DFT results

When the (010) CNZr2 surface (C2/m, monoclinic) (8.2-Å-thick slab) is calculated with RPBE, the work function is 2.4 eV.